InGaZnO<sub>4</sub> in the amorphous phase, Zn atom (bonded to 3 O; to 4 O without the defect; 2.56 Å from the defect) at an O vacancy (charge 0; the missing O was bonded to 2 In and 1 Zn; nearest metals In at 1.7 Å, In at 2.0 Å, Zn at 2.6 Å, Ga at 3.4 Å and Ga at 3.7 Å) / LAK on r2SCAN geometries (remark: such values missed their lab check; a learned potential made the glass) / ⁶⁷Zn quadrupole coupling constant (C_Q) 52.3 MHz
gas-phase reaction MoCl(OiPr)4 → Mo(OiPr)4 + Cl / a collision-limit estimate on r2SCAN-D4//PBE0-D3(BJ) (remark: not checked against measurements; a ground state's spin is unsure) / upper limit of log10 k∞ (k∞ in s⁻¹) at 200 °C -21.9 / upper limit of log10 k∞ (k∞ in s⁻¹) at 300 °C -15.1 / upper limit of log10 k∞ (k∞ in s⁻¹) at 400 °C -10.3
zinc(II) oxide (ZnO), Y on the Zn site, charge state +1, free-carrier scattering neglected, defect concentration 1 × 10²⁰ cm⁻³ / PBEsol (partly with r2SCAN force constants) + T-matrix and Boltzmann transport (remark: the same calculation in r2SCAN missed its lab check on dopants that give free carriers; the defect's scattering is probably a little low) / ⟨τ<sub>ph</sub>-def⁻¹⟩ at 1.5 THz 57 ns⁻¹ / ⟨τ<sub>ph</sub>-def⁻¹⟩ at 2 THz 44 ns⁻¹ / ⟨τ<sub>ph</sub>-def⁻¹⟩ at 3 THz 37 ns⁻¹ / ⟨τ<sub>ph</sub>-def⁻¹⟩ at 4 THz 16 ns⁻¹
amorphous Si2N2O, reaction Si-O + H2 → Si-H + H-O of one molecule with one Si-O bond, mean over 3 typical bonds / rev-vdW-DF2 on r2SCAN+rVV10 geometries (remark: barely checked against measurements; a learned potential made the glass; probably about 0.2 eV too low, to judge by coupled cluster on molecules; at some sites the attacked bond doesn't fully break) / relative TS energy ΔE<sub>TS</sub> (w.r.t. the gas-phase reactant and guest-free glass) 2.91 eV / barrier height from the molecule's lowest-energy configuration adjacent to the bond 2.71 eV
Al(CH<sub>3</sub>)ClF* → AlClF* + CH<sub>3</sub>* step on the Al-terminated (110) facet of γ-TiAl / harmonic transition-state theory on optB88-vdW//rev-vdW-DF2 (remark: the same calculation in rev-vdW-DF2 missed its lab check on barriers) / base-10 logarithm of the forward reaction rate constant in s⁻¹ at 200 °C 6.2 / base-10 logarithm of the forward reaction rate constant in s⁻¹ at 300 °C 7.4 / base-10 logarithm of the forward reaction rate constant in s⁻¹ at 400 °C 8.2 / lg(k<sub>rev</sub>/s⁻¹) at 300 °C, site-normalised, unit coverages 10.2 / log10 of the fraction of gas-phase collisions with the surface that lead to reaction at 300 °C 0.0
4H polytype of SiC (P6₃mc) with bismuth substituted for 2.08% of its silicon atoms (1.0×10²¹ dopants per cm³), uncharged dopants in a regular array, each on a quasi-cubic site next to 4 carbon atoms, r2SCAN lattice as before doping, 3m symmetry at the dopant, SOC ignored / TASK on r2SCAN geometries (remark: not checked against measurements; another form is close in energy, and other methods may prefer it) / computed majority-spin in-gap impurity band centroid above the valence band edge 2.76 eV / computed bottom of the majority-spin impurity band in the band gap, measured from the valence band maximum 2.29 eV / computed top of the majority-spin in-gap impurity band relative to the VBM 2.98 eV / in-gap impurity band filling (majority spin) 63 % / in-gap IB weight on Bi (majority spin, ↑) 31 % / in-gap IB weight on the NN atoms of Bi (majority spin, ↑) 39 %
w-ZnO:Ca with Ca at 8.33% of cation sites, zero stress, single Zn<sub>44</sub>Ca<sub>4</sub>O<sub>48</sub> SQS, homogeneous polarization switching via the nonpolar h-BN-like phase / DFT (r2SCAN) (remark: the same calculation in r2SCAN+rVV10 missed its lab check; real films switch at far lower fields) / intrinsic coercive field for forward switching, from the steepest slope of the energy path 16.4 MV/cm / E<sub>c</sub>,int from the path's maximum slope, backward direction 16.5 MV/cm
the gas-phase reaction SiH3(tBu) → SiH4 + Me2C=CH2 / transition-state theory on ωB97M(2)//PBE0-D3(BJ) (remark: not checked against measurements) / log10 of the high-pressure-limit rate constant in s⁻¹ at 200 °C -27.4 / log10 of the high-pressure-limit rate constant in s⁻¹ at 300 °C -20.3 / log10 of the high-pressure-limit rate constant in s⁻¹ at 400 °C -15.3